With GFN1-xTB (tight binding), we obtain for Ga3BP4 [R3m] (-1% uniaxial strain along [0001]) a volume per atom of 20 Å3/atom.
Calculations on GaTaO4 [Cmmm] (+2% uniaxial strain along [010]) with optB88-vdW yield a volume per atom of 11 Å3/atom.
With MACE-MPA-0 (machine-learned potential), we obtain for ZnCdAu2 [P4/mmm] a volume per atom of 18 Å3/atom.
Calculations on Hg4MgS3Te2 [R3m] with DFT (r2SCAN) yield a volume per atom of 29 Å3/atom.